{"formula": "an extra Co atom in organosilicate glass (SiCOH) with CH2 as a quarter of its bridges", "case": "charge 0, mean over cells' lowest sites", "xc": "r2SCAN", "remark": "this method missed its lab check; the glass is a bond-switching model", "distance from Co to its nearest atom [Å]": 1.57}